Task: estimate the r²SCAN+rVV10 result for a free-standing ZrO2 slab (parent phase: polar orthorhombic Pca21, orientation: (011), cation layers: 8) (1×2 slab, polar c axis, 3 added F⁻ at the positive face and as many F on O sites at the negative face per 76 Å² cell) (remark: not checked against measurements; includes the effect of the field from its faces' net charge; the bare film is only metastable; it may have no barrier to the lower form; only metastable).
Answer: reaction energy per pair of surface charges added to the bare film, consuming HF and releasing H2O (negative = favorable) -3.405 eV

Task: estimate the r²SCAN on r²SCAN+rVV10 geometries result for a free-standing HfO2 slab (parent phase: polar orthorhombic Pca21, orientation: (101), cation layers: 8) (top and bottom surfaces each losing 1 O per 36 Å² cell and gaining 2 Cl per O lost, polar direction c) (remark: not checked against measurements; includes the effect of the field from its faces' net charge; the bare film is only metastable; it may have no barrier to the lower form; only metastable).
Answer: ΔE per O → 2 Cl exchange vs. the bare slab (HCl in, H2O out, negative if favorable) -2.709 eV